reaction HI* + O* → OH* + I* on Al/Cu-terminated θ-CuAl2(101) | rev-vdW-DF2 | length of the breaking I-H bond in the transition state: 1.73 angstrom | TS H···O distance (bond formation): 1.55 angstrom | imaginary frequency of the transition state (magnitude, rigid slab): 89 cm^-1 | total net Bader charge of the adsorbed species in the TS geometry: -1.77 e | ZPE difference between transition state and initial state: -0.01 eV
gaseous Si(GeH3)Cl3, name: trichloro(germyl)silane | binary-encounter-Bethe (BEB) theory on Hartree-Fock orbitals with an ωB97M-V threshold (remark: this method missed its lab check) | maximum total EI cross section: 15.8 Å²
wurtzite AlN [P63mc], Ca on Al's site next to Li on Al's site, in its lowest form at each charge | r²SCAN (remark: not checked against measurements) | minimum principal component of the elastic dipole tensor for q = 0 (positive = expansive): 7.9 eV | middle principal value of the elastic dipole tensor P_ij at q = 0 (positive = expands the crystal): 19.1 eV | largest eigenvalue of the defect force-dipole tensor at charge 0 (positive when the defect expands the lattice): 27.1 eV
amorphous In-Zn oxide (In:Zn = 1:2), In atom (bonded to 5 O; 3.95 Å from the defect) at an O vacancy holding two H (charge +2; as one H on metal and a hydroxyl; the missing O was bonded to 2 In and 2 Zn; nearest metals In at 2.1 Å, Zn at 2.1 Å, Zn at 2.4 Å, In at 2.8 Å and Zn at 3.0 Å) | r²SCAN (remark: such values missed their lab check, which had only other elements; a learned potential made the glass) | ¹¹⁵In nuclear quadrupole coupling constant (C_Q): -239 MHz | η_Q: 0.77
amorphous multicomponent oxide with In, Ga and Zn cations in a mole ratio of 1:3:2, O atom (bonded to 2 Ga and 2 Zn at 1.83 to 2.11 Å), quenched sample no. 6, free of defects | r²SCAN with semicore states (remark: such values missed their lab check; a learned potential made the glass) | C_Q (e²qQ/h) of ¹⁷O: 4.09 MHz
hexagonal La2O3, Sb replacing La, net magnetization 1 μB (q = +1), 0 μB (q = 0) | DD-r²SCAN (remark: one charge is never the lowest (negative U)) | total mass-weighted distortion ΔQ (+1/0): 2.70 amu^½ Å | maximum atomic displacement between charge states +1 and 0: 0.14 angstrom
3C-SiC [F-43m, cubic], Ru replacing Si, 3C polytype, charge +1, spin 1/2, about D2d symmetry, nucleus: Si with 4 C at 1.88 to 1.90 Å, 3.12 Å from the atom with the most spin, mean of 8 alike | PBEsol on HSE06 geometries | site spin magnetisation (Voronoi-cell integration): 0.006 electrons
NiCl(ads) on (Ni,Si)-terminated NiSi(111) with Cl preadsorbed at 6.9 nm⁻², slab area 1.16 × 10⁻¹⁴ cm² per cell | rev-vdW-DF2 (remark: the layer rearranges into a higher form than its reference, and a lower one may exist) | shortest Ni–Si bond length between adsorbate and surface: 2.22 angstrom | shortest Ni_ads–Ni_surf distance: 2.75 angstrom | internal Ni-Cl bond length of the adsorbate: 2.09 angstrom
gas-phase ligand exchange Cu(dmap)2 + SiH(CH3)3 → CuH(dmap) + Si(CH3)3(OCH(CH2N(CH3)2)(CH3)), dmap: 1-dimethylamino-2-propoxide | ωB97M-V//ωB97X-D3(BJ) (remark: not checked against measurements) | ΔH‡(298 K) relative to separated reactants on the doublet surface: 39.7 kJ/mol
zinc- and zirconium-codoped wurtzite GaN, with 8.33% and 8.33% of cation sites occupied, respectively, (0001) growth plane, +2% biaxial strain, disorder represented by a single quasi-random Ga40Zn4Zr4N48 supercell | r²SCAN (remark: the same calculation in r2SCAN+rVV10 missed its lab check) | high-frequency dielectric constant perpendicular to the c axis: 5.89 | ε∞ (E ∥ c): 5.99
CoSi [P213, cubic], one Cl atom captured by the Co monovacancy | PBEsol on rescaled r²SCAN geometries (remark: not checked against measurements; the small cell strains the interstitial, raising its energy) | log₁₀ c_v for 50% Cl trapping at 100 °C (c_v in vacancies per host atom): -52.1 | log₁₀ c_v for 50% Cl trapping at 400 °C (c_v in vacancies per host atom): -29.3 | log₁₀ c_v for 50% Cl trapping at 800 °C (c_v in vacancies per host atom): -18.7
GB diffusion of P in bcc Mo (along the Σ5(310)[001] STGB) | RPBE (remark: the same calculation in r2SCAN missed its lab check) | energy of the segregated solute minus that at its most stable site in bulk Mo: -1.56 eV
isolated O adatom on Rh(111) | RPBE (remark: not checked against measurements) | ΔE_ads from the free atom (negative = exothermic): -4.634 eV
amorphous SiOₓ with x = 1.75 (modelled as Si40O70), reaction Si-Si + HBr → Si-Br + H-Si of one molecule with one Si-Si bond, at one 2.35 Å bond picked as typical, with the attacked Si bonded to 3 O and 1 Si, and the leaving Si to 3 O and 1 Si at angles of 106°, 109° and 117° to the bond, in the product | r²SCAN+rVV10 (remark: the glass is a bond-switching model; other bonds change too) | r(Si_attacked···Si_leaving): 3.11 angstrom | separation between the Si under attack and the incoming molecule's Br: 2.40 angstrom | interatomic distance between the reacting molecule's Br and the migrating H: 2.79 angstrom | distance of the transferred hydrogen atom from the leaving silicon atom: 1.50 angstrom
beta-Ga2O3 [C2/m], Si on O's site, threefold (two tetrahedral Ga neighbors) O site, neutral, Si relaxed off the site | GGA-PBEsol | distance r(Si–O) to the nearest O (counting atoms neighbouring Si or its initial position): 1.80 angstrom | longitudinal spring constant between silicon and its nearest oxygen atom among the neighbors of its relaxed and initial positions: 10.4 eV/Å² | length of each of the 3 shortest Si–Ga contacts, counting neighbors of Si and of its unrelaxed position: 2.23 angstrom | Si–Ga stretching force constant for the 3 nearest Ga atoms among the neighbors of Si and of its initial site: 13.8 eV/Å²
additional vanadium atom in the amorphous Ru37Ta37N26 matrix, relaxation started from the biggest holes in the network, averaged over sites | r²SCAN (remark: a learned potential made the glass) | Q_B(V) at the TS of the lowest-E_a hop: 1.18 e | Bader atomic volume of V at the saddle point of the lowest-barrier jump: 9.8 Å³ | magnetic moment on V at the transition state for the lowest-energy-barrier hop: 0.3 μ_B | nearest-neighbour distance of V at the saddle point of the lowest-barrier hop: 1.94 angstrom
amorphous ternary oxide containing indium and zinc in a mole ratio of 5 to 1, In atom (bonded to 6 O; 3.80 Å from the defect) at interstitial H (charge -1; as a hydroxyl; nearest metals Zn at 2.4 Å, Zn at 2.4 Å, Zn at 2.5 Å, In at 2.5 Å and In at 3.1 Å) | r²SCAN (remark: not checked against measurements; a learned potential made the glass; metals trap two of the electrons, and in HSE06 such forms are almost never as stable as charge +1; includes a lasting rearrangement of the glass; without the cell's charged background, about 0.2 eV higher per unit of positive charge; with the core hole its sign may differ) | initial-state indium 1s core-electron binding energy minus its mean value in the film without defects: -0.47 eV | In 1s binding energy shift in the initial-state approximation, relative to the same atom without the defect: -0.10 eV
monoclinic ZrO2, Y replacing Zr neighboring interstitial H, charge -1, spin 1/2, about C1 symmetry, nucleus: Zr with 7 O at 2.14 to 2.26 Å and 1 H at 2.35 Å, with the most spin | r²SCAN on HSE06 geometries (remark: hardly checked against measurements for such a metal; this charge is never the stable one; the orbital term is left out, and may be large; the isotropic part lacks core polarization; in a test radical the isotropic part was over 25% off the all-electron value) | axial hyperfine parameter b of ⁹¹Zr (defined by A∥ = a + 2b): -8.78 MHz
zinc-blende GaP [F-43m], Ru on Ga's site, charge +1 | HSE (remark: from a small supercell, whose images affect the defect strongly) | Ru-P bond length (4 nearest P atoms): 2.27 angstrom | Ru–P stretching force constant for the 4 nearest P neighbors: 10.0 eV/Å²
Si vacancy near the Al2O3/4H-SiC(0001) interface, interface 2: Al2O3 on C-face 4H-SiC(000-1), depth in SiC: 1.4 Å, nearest neighbors of site: 4 C | HSE (remark: one site in one model; a metastable level; the defect moves or rebonds away from this site; this method missed its lab check) | defect level (+1/0) above E_V of 4H-SiC: 2.61 eV | ε(+1/0) relative to the conduction band minimum of 4H-SiC, measured downward: 0.53 eV | thermodynamic charge-state transition energy (+1/0) measured from the valence band top of amorphous Al2O3: 5.08 eV | (+1/0) charge transition level below the CBM of amorphous Al2O3: 0.36 eV
RhAl [Pm-3m, cubic], vacancy-mediated migration of Ir, initial configuration Ir on Al site plus V(Al), ground-state pair has Ir shifted to the Rh site | optB86b-vdW on r²SCAN geometries (remark: not checked against measurements; the host rearranges differently round the pair and the lone vacancy) | vacancy–solute binding energy, positive for attraction: 0.27 eV
amorphous HfO2 with a surface OH density of 6.7 nm⁻², reaction O-H* + Si2Cl6 → O-Si(SiCl3)Cl2* + HCl (first ligand exchange; SiCl3 = trichlorosilyl), simulation box cross-sectional area: 1.19 nm2 | HSE06-D3(BJ)//r²SCAN+rVV10 (remark: one patch of a glass that a learned potential made; other bonds change too; the saddle covers only part of the step) | calculated E_gap (thin slab, incl. surface states, TS): 5.36 eV
TMIn precursor adsorbed on a bare (110)-oriented GaSb substrate, coverage 0.63 per nm², reacted: split into InC2H6 (on Sb) and CH3 (on Ga), 1 In-C bond opened | HSE06-D3//r²SCAN+rVV10 (remark: the same calculation in r2SCAN+rVV10 missed its lab check) | ΔE_ads, reactive, from the gas phase (exothermic < 0): -1.95 eV
rock-salt MgO with 4 Be for Mg in 16 formula units, one quasi-random cell, (001) film clamped to the lattice of NbN, space group P1, pseudocubic axes a ≤ b, single domain at 0 K and fixed strain | GGA-PBEsol (remark: the same calculation in r2SCAN+rVV10 missed its lab check; the rock-salt cell is far from its ideal form; the film keeps a shear from its dopants' order; r2SCAN+rVV10 misses the rise in permittivity seen in real (Be,Mg)O films) | static ε_r perpendicular to the film surface: 8.39 | ε_s along a: 9.45 | c-axis static κ: 8.38